Calculated properties

With PBEsol, we obtain for ordered GaP0.6As0.4 (space group No. 8) a min. P–1NN distance of 2.350 angstrom and a longest P–X distance (X = first-shell neighbor) of 2.370 angstrom.
With PBEsol on HSE06 bands+SOC, we obtain for LiYRhAs (space group No. 216) (remark: doubtful) an isotropic average of the electron mobility at T = 300 K of 52.13 cm²/Vs.
Calculations on Gd6As2PSb3 (space group No. 12) with PBEsol yield a lowest q = 0 optical phonon frequency ν_opt (minus sign if imaginary) of 71.19 cm⁻¹.
Calculations on MgMn2O3 (space group No. 71) with HSE06 (remark: not the ground state) yield a calculated band gap Eg of 1.87 eV.
With PBEsol, we obtain for W3NbC2N2 (space group No. 25) a formation enthalpy of -0.46 eV atom⁻¹.
With PBEsol, we obtain for Na2LiNb3O6 (space group No. 8) a static dielectric constant κ of 13.7.
Calculations on Ti3NbC2N2 (space group No. 65) with PBEsol yield an electron-phonon resistivity at 300 K of 18.8 micro-ohm cm.
Calculations on SrZrPd2 (space group No. 123) with r2SCAN yield a formation enthalpy of -0.62 eV atom⁻¹.
Calculations on LuHAt2 (space group No. 194) (at 1 GPa) with rVV10 yield a calculated band gap Eg of 2.26 eV.
With HSE06, we obtain for Ag2PbBr4 (space group No. 12) a V/N of 34.2 Å³/atom.
Calculations on ordered TiTa0.5Nb1.5 (space group No. 65) (on the lattice of Ti2TaMo3) with PBEsol yield a lowest q = 0 optical phonon frequency ν_opt (minus sign if imaginary) of 87.74 cm⁻¹.
With r2SCAN, we obtain for niobium pentoxide (Nb2O5) (space group No. 12) (+1.6% uniaxial strain along [100]) a mean transverse strain ε_trans of -0.057 %.